First-principles data

The (11-2) surface of Ti5Ru10Sn2Si3 [C2/m] was studied in r²SCAN+rVV10, where its surface energy equals 2.88 J/m2.

The (010) surface of Cd11Zn4InPTe15 [Cm] was studied in r2SCAN, where its surface energy equals 0.27 J/m2.

Within r2SCAN, the (001) surface of Ti2O3F2 [Cmmm] (remark: may be polar) is found to have a surface energy of 1.84 J/m2.

A (103) slab of FeAl (iron monoaluminide) [Imma] was studied in r2SCAN, where its surface energy equals 1.96 J/m2.

Ti<sub>9</sub>Au<sub>2</sub>Si<sub>2</sub>C<sub>6</sub> (0001) [R-3m] was studied in r2SCAN, where its surface energy equals 0.84 J/m2.

The (101) surface of Ba2PdGa [P21/m] was studied in r2SCAN, where its surface energy equals 0.47 J/m2.

ZrTaRu<sub>2</sub> (211) [Fm-3m] was studied in r2SCAN, where its surface energy equals 2.24 J/m2.

Within r²SCAN+rVV10, ScAl<sub>3</sub>Te<sub>6</sub> (10-10) [P-31c] is found to have a surface energy of 0.41 J/m2.

Within r2SCAN, Au<sub>2</sub>HfAl (211) [Fm-3m] is found to have a surface energy of 1.34 J/m2.

Within r2SCAN, Na<sub>3</sub>PtO<sub>4</sub> (010) [P2/c] is found to have a surface energy of 0.64 J/m2.

WCd<sub>7</sub>As<sub>16</sub> (101) [I222] was studied in r²SCAN+rVV10 (remark: may be polar), where its surface energy equals 0.59 J/m2.

Within r2SCAN, Re<sub>7</sub>MnB<sub>16</sub> (10-10) [P-6m2] (spin-unpolarized) is found to have a surface energy of 3.28 J/m2.

Within r2SCAN, Ni<sub>2</sub>In<sub>2</sub>Ga (0001) [P-3m1] (spin-unpolarized) is found to have a surface energy of 1.11 J/m2.

MgMo<sub>3</sub>N<sub>4</sub> (21-31) [P6<sub>3</sub>mc] was studied in PBEsol, where its surface energy equals 2.42 J/m2.

Within r2SCAN, YHf<sub>2</sub>Re<sub>6</sub> (130) [Cmcm] is found to have a surface energy of 2.70 J/m2.

ScAl<sub>2</sub>Ge<sub>2</sub> (01-12) [P-3m1] was studied in r2SCAN, where its surface energy equals 0.68 J/m2.

Within r2SCAN, the (11-20) surface of millerite (NiS) [R3m] is found to have a surface energy of 0.69 J/m2.

Within r2SCAN, Ni<sub>2</sub>ZnAl (111) [Fm-3m] (spin-unpolarized) is found to have a surface energy of 2.07 J/m2.

La<sub>4</sub>PdO<sub>7</sub> (20-3) [C2/m] was studied in r2SCAN, where its surface energy equals 0.95 J/m2.

Ca<sub>2</sub>MgTeSe<sub>2</sub> (150) [Immm] was studied in r²SCAN+rVV10, where its surface energy equals 0.56 J/m2.

Within r2SCAN, KMgBi (10-12) [P6<sub>3</sub>/mmc] is found to have a surface energy of 0.25 J/m2.

The (210) surface of ZrZnGe [Pnma] was studied in r2SCAN, where its surface energy equals 1.29 J/m2.

GdLuO<sub>3</sub> (121) [Pnma] was studied in r2SCAN, where its surface energy equals 1.29 J/m2.

The (110) surface of Zr3Ni [I-42m] was studied in r2SCAN, where its surface energy equals 1.59 J/m2.

Within r2SCAN, CaY<sub>3</sub>CuAu<sub>3</sub>Si<sub>4</sub> (11-22) [P6<sub>3</sub>/mmc] is found to have a surface energy of 1.25 J/m2.

SrIr<sub>2</sub>As<sub>2</sub> (001) [I4/mmm] was studied in r²SCAN+rVV10, where its surface energy equals 0.82 J/m2.

Na<sub>3</sub>PtAg<sub>2</sub>Sn<sub>3</sub> (111) [Cmc2<sub>1</sub>] was studied in r2SCAN, where its surface energy equals 0.52 J/m2.

Within PBEsol, W<sub>2</sub>OsN (0001) [P-6m2] is found to have a surface energy of 2.80 J/m2.

The (110) surface of CaFe3Ti4O12 [Im-3] was studied in r2SCAN, where its surface energy equals 1.14 J/m2.

Within r2SCAN, the (10-17) surface of TiTa4N5 [R-3m] is found to have a surface energy of 2.72 J/m2.

Within r2SCAN, Fe<sub>2</sub>Pd<sub>5</sub>Pt<sub>2</sub> (31-3) [Cm] is found to have a surface energy of 1.65 J/m2.

Within r²SCAN+U+rVV10, a (110) slab of Cu<sub>2</sub>SO<sub>4</sub> (copper(I) sulfate) [I4<sub>1</sub>/a] is found to have a surface energy of 0.30 J/m2.